Crystal & Case & Method & Remark & Result \\
\hline
trimethylgallium adsorbed on an adsorbate-free Co(0001) surface & coverage 1.19 per nm², intact & r2SCAN+rVV10 & at best metastable, as a reacted form is lower in r2SCAN+rVV10 & surface deformation energy 0.14 eV; ΔE_def of the adsorbate 0.76 eV; ΔE_int of the deformed adsorbate and slab -2.12 eV; dispersion component of the adsorption energy from the nonlocal correlation functional -0.55 eV \\
trifluoroacetylacetone (enol) adsorbed on α-cristobalite SiO2(101) with 2.4 OSiMe3 and 2.4 OH per nm² & coverage 0.61 per nm², intact & r2SCAN+rVV10 & distant slab atoms move, so it may depend on the cell's size; one of several forms of this termination; at best metastable, as a reacted form is lower in r2SCAN+rVV10 & surface deformation energy 0.21 eV; ΔE_def of the adsorbate 0.02 eV; ΔE_int of the deformed adsorbate and slab -0.97 eV; dispersion component of the adsorption energy from the nonlocal correlation functional -0.41 eV \\
SiH4 on clean 4H-SiC(11-20) & coverage 0.93 per nm², intact & r2SCAN+rVV10 & at best metastable, as a reacted form is lower in r2SCAN+rVV10 & surface deformation energy 0.05 eV; ΔE_def of the adsorbate 0.07 eV; ΔE_int of the deformed adsorbate and slab -0.76 eV; dispersion component of the adsorption energy from the nonlocal correlation functional -0.20 eV; ΔZPE of adsorption 0.06 eV; highest harmonic ν̃ of the adsorbate 2272 cm^-1 \\
Sn(NMe2)4 adsorbed on Ru(0001), with a quarter layer of O in hcp hollows (2×2) & coverage 0.99 per nm², intact & r2SCAN+rVV10 & at best metastable, as a reacted form is lower in r2SCAN+rVV10; a bond of the surface opens & surface deformation energy 0.67 eV; ΔE_def of the adsorbate 2.56 eV; ΔE_int of the deformed adsorbate and slab -6.35 eV; dispersion component of the adsorption energy from the nonlocal correlation functional -1.49 eV \\
HCOOH on clean amorphous InGaZnO4 & coverage 0.86 per nm², intact & r2SCAN+rVV10 & one small patch, and a learned potential made the glass; at best metastable, as a reacted form is lower in r2SCAN+rVV10 & surface deformation energy 0.23 eV; ΔE_def of the adsorbate 0.22 eV; ΔE_int of the deformed adsorbate and slab -1.95 eV; dispersion component of the adsorption energy from the nonlocal correlation functional -0.19 eV; ΔZPE of adsorption 0.04 eV; highest harmonic ν̃ of the adsorbate 3085 cm^-1 \\
SiH2(NHtBu)2 adsorbed on bare Ir(111) & coverage 0.63 per nm², intact & r2SCAN+rVV10 & at best metastable, as a reacted form is lower in r2SCAN+rVV10 & surface deformation energy 0.01 eV; ΔE_def of the adsorbate 0.05 eV; ΔE_int of the deformed adsorbate and slab -0.99 eV; dispersion component of the adsorption energy from the nonlocal correlation functional -0.76 eV \\
EtSH adsorbed on bare α-Al2O3(0001) & coverage 0.73 per nm², intact & r2SCAN+rVV10 & - & surface deformation energy 0.29 eV; ΔE_def of the adsorbate 0.04 eV; ΔE_int of the deformed adsorbate and slab -1.75 eV; dispersion component of the adsorption energy from the nonlocal correlation functional -0.28 eV \\
SiMe3(NMe2) adsorbed on bare θ-TaN(0001), ending in Ta & coverage 1.12 per nm², intact & r2SCAN+rVV10 & the surface is metastable, as it has a lower form; at best metastable, as a reacted form is lower in r2SCAN+rVV10 & surface deformation energy 0.18 eV; ΔE_def of the adsorbate 0.38 eV; ΔE_int of the deformed adsorbate and slab -1.81 eV; dispersion component of the adsorption energy from the nonlocal correlation functional -0.73 eV \\
B2H6 adsorbed on TiN(111), with a full layer of NH in the places of the next N & coverage 1.08 per nm², intact & r2SCAN+rVV10 & an idealized termination & surface deformation energy 0.03 eV; ΔE_def of the adsorbate 0.00 eV; ΔE_int of the deformed adsorbate and slab -0.33 eV; dispersion component of the adsorption energy from the nonlocal correlation functional -0.20 eV \\
AlMe3 adsorbed on amorphous Ta2O5 with 4.7 OH per nm² & coverage 0.79 per nm², intact & r2SCAN+rVV10 & one small patch, and a learned potential made the glass; the surface is metastable, as it has a lower form & surface deformation energy 0.48 eV; ΔE_def of the adsorbate 0.42 eV; ΔE_int of the deformed adsorbate and slab -2.69 eV; dispersion component of the adsorption energy from the nonlocal correlation functional -0.39 eV \\
O2 adsorbed on bare GaN(10-10) & coverage 1.01 per nm², intact & r2SCAN+rVV10 & - & surface deformation energy 0.63 eV; ΔE_def of the adsorbate 1.64 eV; ΔE_int of the deformed adsorbate and slab -2.95 eV; dispersion component of the adsorption energy from the nonlocal correlation functional -0.14 eV; ΔZPE of adsorption 0.07 eV; highest harmonic ν̃ of the adsorbate 888 cm^-1 \\
SiCl4 adsorbed on bare NiO(100) & coverage 0.73 per nm², intact & r2SCAN+rVV10 & no Hubbard U & surface deformation energy 0.91 eV; ΔE_def of the adsorbate 3.62 eV; ΔE_int of the deformed adsorbate and slab -6.40 eV; dispersion component of the adsorption energy from the nonlocal correlation functional -0.60 eV; ΔZPE of adsorption 0.03 eV; highest harmonic ν̃ of the adsorbate 825 cm^-1 \\
SF4 on freestanding 1L-MoS2 & coverage 0.72 per nm², intact & r2SCAN+rVV10 & - & surface deformation energy 0.00 eV; ΔE_def of the adsorbate 0.00 eV; ΔE_int of the deformed adsorbate and slab -0.28 eV; dispersion component of the adsorption energy from the nonlocal correlation functional -0.19 eV; ΔZPE of adsorption 0.01 eV; highest harmonic ν̃ of the adsorbate 846 cm^-1 \\
HNEt2 adsorbed on bare Si(100), with buckled dimers (p(2×2)) & coverage 0.85 per nm², intact & r2SCAN+rVV10 & - & surface deformation energy 0.26 eV; ΔE_def of the adsorbate 0.24 eV; ΔE_int of the deformed adsorbate and slab -2.53 eV; dispersion component of the adsorption energy from the nonlocal correlation functional -0.35 eV \\
SiMe4 adsorbed on fluorinated monoclinic HfO2(-111), with 18.3 F per nm² & coverage 0.76 per nm², intact & r2SCAN+rVV10 & the surface is metastable, as it has a lower form; a bond of the surface opens & surface deformation energy 0.12 eV; ΔE_def of the adsorbate 0.03 eV; ΔE_int of the deformed adsorbate and slab -0.58 eV; dispersion component of the adsorption energy from the nonlocal correlation functional -0.33 eV \\
atomic Cl adsorbed on fluorinated monoclinic ZrO2(001), with 7.5 bridging F per nm² & coverage 0.93 per nm² & r2SCAN+rVV10 & - & surface deformation energy 0.30 eV; ΔE_int of the deformed adsorbate and slab -1.40 eV; dispersion component of the adsorption energy from the nonlocal correlation functional -0.16 eV; ΔZPE of adsorption 0.03 eV; highest harmonic ν̃ of the adsorbate 301 cm^-1 \\
HfI4 adsorbed on the clean m-WO3(001) surface & coverage 0.92 per nm², intact & r2SCAN+rVV10 & - & surface deformation energy 0.57 eV; ΔE_def of the adsorbate 0.59 eV; ΔE_int of the deformed adsorbate and slab -2.96 eV; dispersion component of the adsorption energy from the nonlocal correlation functional -0.70 eV; ΔZPE of adsorption 0.01 eV; highest harmonic ν̃ of the adsorbate 203 cm^-1 \\
SiCl4 on β-Si3N4(10-10) with surface coverages of 4.5 NH2/nm² and 4.5 NH/nm² & coverage 0.76 per nm², intact & r2SCAN+rVV10 & - & surface deformation energy 1.28 eV; ΔE_def of the adsorbate 3.09 eV; ΔE_int of the deformed adsorbate and slab -5.21 eV; dispersion component of the adsorption energy from the nonlocal correlation functional -0.41 eV; ΔZPE of adsorption 0.01 eV; highest harmonic ν̃ of the adsorbate 494 cm^-1 \\
atomic Cl adsorbed on hydroxylated rutile SnO2(110), with 4.7 terminal OH and 4.7 bridging OH per nm² & coverage 0.78 per nm² & r2SCAN+rVV10 & - & surface deformation energy 0.58 eV; ΔE_int of the deformed adsorbate and slab -1.31 eV; dispersion component of the adsorption energy from the nonlocal correlation functional -0.11 eV; ΔZPE of adsorption 0.03 eV; highest harmonic ν̃ of the adsorbate 185 cm^-1 \\
BuSH adsorbed on bare CoSi2(111), ending in a Si-Co-Si trilayer & coverage 0.91 per nm², intact & r2SCAN+rVV10 & - & surface deformation energy 0.37 eV; ΔE_def of the adsorbate 0.09 eV; ΔE_int of the deformed adsorbate and slab -1.75 eV; dispersion component of the adsorption energy from the nonlocal correlation functional -0.43 eV \\
adsorbed CHF3 on clean Pnma NiSi(010), with b the shortest cell edge & coverage 0.89 per nm², intact & r2SCAN+rVV10 & the thin slab distorts; the surface is metastable, as it has a lower form & surface deformation energy 0.00 eV; ΔE_def of the adsorbate 0.00 eV; ΔE_int of the deformed adsorbate and slab -0.27 eV; dispersion component of the adsorption energy from the nonlocal correlation functional -0.16 eV; ΔZPE of adsorption 0.01 eV; highest harmonic ν̃ of the adsorbate 3084 cm^-1 \\
MoO2Cl2 on clean β-Mo2N(001) & coverage 0.69 per nm², intact & r2SCAN+rVV10 & the surface is metastable, as it has a lower form & surface deformation energy 0.80 eV; ΔE_def of the adsorbate 4.98 eV; ΔE_int of the deformed adsorbate and slab -11.55 eV; dispersion component of the adsorption energy from the nonlocal correlation functional -0.68 eV; ΔZPE of adsorption 0.03 eV; highest harmonic ν̃ of the adsorbate 727 cm^-1 \\
F2(ads) on Si0.5Ge0.5(100)-(2×1)-Cl, with two Cl per dimer, one on each atom & coverage 0.82 per nm², intact & r2SCAN+rVV10 & one random arrangement of the alloy; at best metastable, as a reacted form is lower in r2SCAN+rVV10 & surface deformation energy 0.00 eV; ΔE_def of the adsorbate 0.01 eV; ΔE_int of the deformed adsorbate and slab -0.16 eV; dispersion component of the adsorption energy from the nonlocal correlation functional -0.08 eV; ΔZPE of adsorption 0.01 eV; highest harmonic ν̃ of the adsorbate 865 cm^-1 \\
H2 adsorbed on Ge(100)-(2×1), with one Cl on each dimer atom & coverage 0.78 per nm², intact & r2SCAN+rVV10 & - & surface deformation energy 0.00 eV; ΔE_def of the adsorbate 0.00 eV; ΔE_int of the deformed adsorbate and slab -0.04 eV; dispersion component of the adsorption energy from the nonlocal correlation functional -0.03 eV; ΔZPE of adsorption 0.02 eV; highest harmonic ν̃ of the adsorbate 4406 cm^-1 \\